DFT results

Compound	Symmetry	measured	Theory	Remark	ΔH_f [eV atom⁻¹]
monoclinic zinc titanium oxide ZnTiO3	C2/m	ZnTiO3 (R-3): formation enthalpy -309.1 kcal/mol, or -2.681 eV/atom (298 K)	MACE-MPA-0+D3(BJ) (machine-learned potential)	-	-2.5
rhombohedral Al2CS	R-3m	-	PBEsol	doubtful: it includes the strain energy of another functional's geometry	-0.4
monoclinic Mo2SiGe	P21	-	PBEsol	doubtful: it includes the strain energy of another functional's geometry	-0.2
orthorhombic calcium lead oxide Ca2PbO4	Pbam	-	MS2	doubtful: it includes the strain energy of another functional's geometry	-2.3
tetragonal tin oxide SnO2	I4/m	SnO2 (tetragonal, P42/mnm): formation enthalpy -577.63 kJ/mol (298 K)	PBE+D3	doubtful: it includes the strain energy of another functional's geometry	-1.4
trigonal In2AlAs2Sb	P3m1	-	PBEsol	-	-0.2
monoclinic gallium aluminum nitride GaAl2N3	Pm	-	SevenNet-0+D3(BJ) (machine-learned potential)	-	-1.2
beta-Ge3N4	-	Ge3N4 (phase not stated): formation enthalpy -15.7 kcal/mol (298 K)	PBE	-	0.0